Computed values

Q: What does r²SCAN give for tetragonal Ce2CrReN6 in #107?
A: The magnetic moment per atom is 0.00 μB/atom.

Task: estimate the PBE result for orthorhombic SrMgZn in #62.
Answer: V/N 28.1 A^3/atom

Q: What does PBE give for rhombohedral VMoC2 in #166?
A: The magnetic moment per atom is 0.00 μB/atom.

Task: estimate the PBEsol+DMFT at 600 K with a fixed double counting result for hexagonal ScTiFe3Ge in #186 (double counting: fixed, kelvin: 600).
Answer: DMFT magnetic-ion character of the band-edge states (lesser of the two edge values, 0 if there is no gap or a broad band defines it) 0.0 %